Relaxed structures from a DFT study of the ligand transfer F* + GeCl4 → Cl* + GeFCl3, which hands Cl to a top Si atom (originally bonded to 3 N and 1 F) on β-Si3N4(0001) with 6.0 F and 6.0 NH per nm²

They can include metastable forms and reference structures, such as a clean host or a free molecule. Learned potentials proposed many of the starting structures, and made any amorphous part.

A slab (Cl4F9GeH27N60Si45), relaxed in r2SCAN+rVV10 with the first 60 atoms held:
146
Lattice="13.1581 0 0 -6.5791 11.3953 0 0 0 27.5" pbc="T T F"
H 10.907 0.976 6
H 6.859 1.361 6
H 1.971 1.461 6
H 4.328 4.775 6
H 0.28 5.159 6
H 8.55 5.26 6
H -2.251 8.573 6
H 6.859 8.958 6
H 1.971 9.058 6
H 4.546 1.866 6.36
H -0.657 2.727 6.36
H 9.269 3.005 6.359
H -2.033 5.664 6.36
H 5.922 6.525 6.36
H 2.689 6.803 6.359
H 4.546 9.463 6.36
H -0.657 10.323 6.36
H -3.89 10.602 6.359
N 8.772 0 7.197
Si 10.487 0.212 7.197
Si 7.731 1.379 7.197
Si 1.52 2.207 7.197
N -0.203 2.392 7.197
N 4.609 2.426 7.197
N 8.752 2.779 7.197
N 2.193 3.798 7.197
Si 3.908 4.011 7.197
Si 1.152 5.177 7.197
Si 8.099 6.006 7.197
N -1.97 6.225 7.197
N 6.376 6.191 7.197
N 2.173 6.577 7.197
N -4.386 7.597 7.197
Si -2.672 7.809 7.197
Si 7.731 8.975 7.197
Si 1.52 9.804 7.197
N -0.203 9.989 7.197
N 4.609 10.023 7.197
N -4.406 10.375 7.197
N 4.386 0 8.649
N 10.985 1.02 8.649
N 1.97 1.372 8.649
N 6.783 1.406 8.649
Si 5.059 1.591 8.649
Si -1.152 2.42 8.649
Si 9.251 3.586 8.649
N -2.193 3.799 8.649
N 4.406 4.818 8.649
N 0.203 5.205 8.649
N 8.549 5.171 8.649
Si -1.52 5.389 8.649
Si 5.427 6.218 8.649
Si 2.672 7.384 8.649
N 4.386 7.597 8.649
N -2.173 8.617 8.649
N 1.97 8.969 8.649
N 6.782 9.003 8.649
Si 5.059 9.188 8.649
Si -1.152 10.017 8.649
Si -3.908 11.183 8.649
N 8.772 0 10.104
Si 10.488 0.202 10.092
Si 7.738 1.385 10.093
Si 1.51 2.211 10.09
N -0.218 2.384 10.103
N 4.621 2.416 10.105
N 8.755 2.793 10.104
N 2.193 3.798 10.103
Si 3.91 4 10.091
Si 1.16 5.184 10.092
Si 8.089 6.01 10.092
N -1.955 6.216 10.103
N 6.361 6.187 10.104
N 2.174 6.594 10.104
N -4.385 7.597 10.105
Si -2.669 7.8 10.092
Si 7.739 8.983 10.093
Si 1.51 9.808 10.092
N -0.219 9.982 10.104
N 4.624 10.014 10.105
N -4.405 10.392 10.104
N 10.948 1.028 11.536
N 1.996 1.399 11.533
N 6.793 1.372 11.537
N 4.369 4.828 11.534
N 0.214 5.167 11.535
N 8.576 5.198 11.535
N -2.206 8.624 11.537
N 1.994 8.997 11.537
N 6.794 8.968 11.538
Si 5.077 1.59 11.573
Si -1.163 2.405 11.569
Si 9.244 3.602 11.57
Si -1.503 5.384 11.568
Si 5.417 6.205 11.571
Si 2.664 7.402 11.571
Si 5.078 9.186 11.572
Si -1.162 10.004 11.571
Si -3.914 11.198 11.572
N 4.386 0.001 11.674
N 10.965 3.797 11.669
N 4.386 7.598 11.673
N -0.142 2.354 12.943
N 4.614 2.503 12.948
N 8.686 2.746 12.945
N 6.44 6.15 12.944
N -1.968 6.292 12.942
N 2.103 6.546 12.945
N -0.14 9.954 12.946
N 4.614 10.098 12.946
N -4.467 10.34 12.946
Si 10.465 0.231 12.983
Si 7.727 1.352 12.982
Si 1.545 2.222 12.973
Si 3.885 4.031 12.979
Si 1.146 5.15 12.981
Si 8.127 6.016 12.98
Si -2.691 7.821 12.979
Si 7.73 8.948 12.983
Si 1.547 9.816 12.982
N 8.773 0.002 13.135
N 2.193 3.8 13.133
N -4.384 7.597 13.135
H 4.64 1.982 13.818
H -0.606 2.59 13.811
H 9.118 3.038 13.813
H -1.934 5.773 13.81
H 5.972 6.373 13.814
H 2.531 6.841 13.813
H 4.65 9.578 13.815
H -0.603 10.216 13.808
H -4.014 10.614 13.811
F 2.041 1.393 14.241
F 4.343 4.894 14.242
F 10.927 1.073 14.256
F 6.768 1.329 14.255
F 0.188 5.124 14.255
F 8.624 5.195 14.254
F -2.217 8.648 14.256
F 6.77 8.926 14.257
F 2.046 8.995 14.255
Cl -2.628 11.005 16.097
Cl 3.57 3.016 16.589
Cl 0.891 0.855 17.162
Ge 2.987 1.1 17.269
Cl 3.604 0.863 19.279

A slab (Cl4F9GeH27N60Si45), relaxed in r2SCAN+rVV10 with the first 60 atoms held:
146
Lattice="13.1581 0 0 -6.5791 11.3953 0 0 0 27.5" pbc="T T F"
H 10.907 0.976 6
H 6.859 1.361 6
H 1.971 1.461 6
H 4.328 4.775 6
H 0.28 5.159 6
H 8.55 5.26 6
H -2.251 8.573 6
H 6.859 8.958 6
H 1.971 9.058 6
H 4.546 1.866 6.36
H -0.657 2.727 6.36
H 9.269 3.005 6.359
H -2.033 5.664 6.36
H 5.922 6.525 6.36
H 2.689 6.803 6.359
H 4.546 9.463 6.36
H -0.657 10.323 6.36
H -3.89 10.602 6.359
N 8.772 0 7.197
Si 10.487 0.212 7.197
Si 7.731 1.379 7.197
Si 1.52 2.207 7.197
N -0.203 2.392 7.197
N 4.609 2.426 7.197
N 8.752 2.779 7.197
N 2.193 3.798 7.197
Si 3.908 4.011 7.197
Si 1.152 5.177 7.197
Si 8.099 6.006 7.197
N -1.97 6.225 7.197
N 6.376 6.191 7.197
N 2.173 6.577 7.197
N -4.386 7.597 7.197
Si -2.672 7.809 7.197
Si 7.731 8.975 7.197
Si 1.52 9.804 7.197
N -0.203 9.989 7.197
N 4.609 10.023 7.197
N -4.406 10.375 7.197
N 4.386 0 8.649
N 10.985 1.02 8.649
N 1.97 1.372 8.649
N 6.783 1.406 8.649
Si 5.059 1.591 8.649
Si -1.152 2.42 8.649
Si 9.251 3.586 8.649
N -2.193 3.799 8.649
N 4.406 4.818 8.649
N 0.203 5.205 8.649
N 8.549 5.171 8.649
Si -1.52 5.389 8.649
Si 5.427 6.218 8.649
Si 2.672 7.384 8.649
N 4.386 7.597 8.649
N -2.173 8.617 8.649
N 1.97 8.969 8.649
N 6.782 9.003 8.649
Si 5.059 9.188 8.649
Si -1.152 10.017 8.649
Si -3.908 11.183 8.649
N 8.772 0 10.104
Si 10.488 0.202 10.092
Si 7.739 1.386 10.093
Si 1.509 2.212 10.088
N -0.219 2.389 10.104
N 4.623 2.417 10.103
N 8.755 2.794 10.104
N 2.193 3.799 10.103
Si 3.91 4.001 10.093
Si 1.16 5.184 10.093
Si 8.089 6.009 10.092
N -1.958 6.214 10.104
N 6.361 6.185 10.104
N 2.177 6.593 10.104
N -4.386 7.597 10.104
Si -2.669 7.799 10.093
Si 7.739 8.982 10.092
Si 1.51 9.808 10.092
N -0.218 9.985 10.104
N 4.619 10.012 10.104
N -4.401 10.389 10.103
N 10.95 1.028 11.536
N 1.995 1.398 11.527
N 6.793 1.373 11.537
N 4.372 4.826 11.537
N 0.214 5.17 11.537
N 8.575 5.197 11.536
N -2.207 8.625 11.536
N 1.994 8.996 11.537
N 6.792 8.967 11.535
Si 5.076 1.59 11.571
Si -1.162 2.406 11.57
Si 9.244 3.602 11.571
Si -1.502 5.388 11.571
Si 5.417 6.204 11.571
Si 2.664 7.401 11.571
Si 5.076 9.185 11.57
Si -1.162 10.004 11.571
Si -3.914 11.197 11.569
N 4.386 0.001 11.673
N -2.192 3.799 11.674
N 4.386 7.597 11.674
N -0.138 2.351 12.944
N 4.61 2.499 12.944
N 8.688 2.745 12.945
N 6.439 6.15 12.946
N -1.966 6.3 12.946
N 2.107 6.543 12.947
N -0.141 9.952 12.946
N 4.613 10.097 12.945
N -4.47 10.338 12.942
Si 10.466 0.231 12.982
Si 7.727 1.352 12.982
Si 1.548 2.222 12.965
Si 3.888 4.028 12.982
Si 1.148 5.149 12.983
Si 8.126 6.016 12.981
Si -2.694 7.829 12.982
Si 7.727 8.946 12.98
Si 1.546 9.816 12.982
N 8.773 0.001 13.134
N 2.194 3.799 13.133
N -4.386 7.596 13.134
H 4.597 1.965 13.806
H -0.599 2.591 13.814
H 9.13 3.027 13.811
H -1.947 5.774 13.811
H 5.972 6.384 13.813
H 2.549 6.826 13.812
H 4.638 9.573 13.811
H -0.607 10.198 13.811
H -4.027 10.614 13.81
F 2.069 1.381 14.218
F 10.929 1.071 14.255
F 6.771 1.33 14.258
F 4.343 4.872 14.256
F 0.19 5.124 14.258
F 8.627 5.197 14.254
F -2.237 8.673 14.255
F 6.767 8.922 14.255
F 2.047 8.996 14.255
Cl 4.374 1.415 16.419
Cl -5.031 10.798 16.589
Cl 1.233 2.873 16.84
Ge 2.444 1.192 17.28
Cl 2.674 1.067 19.379

A slab (Cl4F9GeH27N60Si45), relaxed in r2SCAN+rVV10 with the first 60 atoms held:
146
Lattice="13.1581 0 0 -6.5791 11.3953 0 0 0 27.5" pbc="T T F"
H 10.907 0.976 6
H 6.859 1.361 6
H 1.971 1.461 6
H 4.328 4.775 6
H 0.28 5.159 6
H 8.55 5.26 6
H -2.251 8.573 6
H 6.859 8.958 6
H 1.971 9.058 6
H 4.546 1.866 6.36
H -0.657 2.727 6.36
H 9.269 3.005 6.359
H -2.033 5.664 6.36
H 5.922 6.525 6.36
H 2.689 6.803 6.359
H 4.546 9.463 6.36
H -0.657 10.323 6.36
H -3.89 10.602 6.359
N 8.772 0 7.197
Si 10.487 0.212 7.197
Si 7.731 1.379 7.197
Si 1.52 2.207 7.197
N -0.203 2.392 7.197
N 4.609 2.426 7.197
N 8.752 2.779 7.197
N 2.193 3.798 7.197
Si 3.908 4.011 7.197
Si 1.152 5.177 7.197
Si 8.099 6.006 7.197
N -1.97 6.225 7.197
N 6.376 6.191 7.197
N 2.173 6.577 7.197
N -4.386 7.597 7.197
Si -2.672 7.809 7.197
Si 7.731 8.975 7.197
Si 1.52 9.804 7.197
N -0.203 9.989 7.197
N 4.609 10.023 7.197
N -4.406 10.375 7.197
N 4.386 0 8.649
N 10.985 1.02 8.649
N 1.97 1.372 8.649
N 6.783 1.406 8.649
Si 5.059 1.591 8.649
Si -1.152 2.42 8.649
Si 9.251 3.586 8.649
N -2.193 3.799 8.649
N 4.406 4.818 8.649
N 0.203 5.205 8.649
N 8.549 5.171 8.649
Si -1.52 5.389 8.649
Si 5.427 6.218 8.649
Si 2.672 7.384 8.649
N 4.386 7.597 8.649
N -2.173 8.617 8.649
N 1.97 8.969 8.649
N 6.782 9.003 8.649
Si 5.059 9.188 8.649
Si -1.152 10.017 8.649
Si -3.908 11.183 8.649
N 8.772 0 10.104
Si 10.489 0.202 10.092
Si 7.739 1.385 10.093
Si 1.509 2.211 10.092
N -0.219 2.386 10.105
N 4.623 2.417 10.104
N 8.754 2.795 10.104
N 2.192 3.798 10.103
Si 3.909 4 10.088
Si 1.159 5.184 10.093
Si 8.089 6.009 10.093
N -1.958 6.215 10.104
N 6.361 6.185 10.103
N 2.175 6.593 10.105
N -4.386 7.597 10.105
Si -2.67 7.799 10.092
Si 7.738 8.982 10.093
Si 1.51 9.807 10.093
N -0.218 9.983 10.104
N 4.622 10.013 10.104
N -4.403 10.391 10.104
N 10.95 1.027 11.537
N 1.996 1.399 11.536
N 6.793 1.371 11.537
N 4.369 4.829 11.528
N 0.213 5.17 11.537
N 8.575 5.198 11.537
N -2.209 8.625 11.537
N 1.995 8.995 11.537
N 6.792 8.97 11.537
Si 5.078 1.589 11.57
Si -1.163 2.405 11.571
Si 9.243 3.602 11.571
Si -1.503 5.387 11.571
Si 5.417 6.205 11.57
Si 2.664 7.4 11.572
Si 5.075 9.186 11.572
Si -1.162 10.003 11.571
Si -3.913 11.199 11.569
N 4.387 0.001 11.672
N -2.193 3.798 11.673
N 4.385 7.597 11.673
N -0.141 2.35 12.946
N 4.613 2.503 12.943
N 8.686 2.745 12.946
N 6.438 6.153 12.943
N -1.969 6.299 12.945
N 2.107 6.542 12.948
N -0.141 9.949 12.946
N 4.608 10.095 12.947
N -4.467 10.342 12.943
Si 10.463 0.23 12.983
Si 7.726 1.351 12.983
Si 1.546 2.216 12.981
Si 3.88 4.028 12.966
Si 1.146 5.15 12.983
Si 8.123 6.017 12.982
Si -2.695 7.828 12.982
Si 7.728 8.95 12.981
Si 1.546 9.814 12.983
N 8.771 0.001 13.136
N 2.191 3.798 13.13
N -4.388 7.598 13.136
H 4.638 1.985 13.813
H -0.608 2.582 13.814
H 9.122 3.032 13.813
H -1.949 5.773 13.811
H 5.975 6.4 13.811
H 2.555 6.818 13.814
H 4.614 9.563 13.809
H -0.608 10.183 13.813
H -4.029 10.627 13.81
F 4.345 4.891 14.223
F 10.922 1.076 14.254
F 6.766 1.331 14.257
F 2.048 1.4 14.255
F 0.183 5.119 14.254
F 8.622 5.196 14.256
F -2.234 8.67 14.255
F 6.773 8.942 14.256
F 2.047 8.996 14.256
Cl 5.33 7.104 16.261
Cl 2.443 5.233 16.723
Cl 5.562 3.671 16.815
Ge 4.481 5.431 17.263
Cl 4.603 5.793 19.344
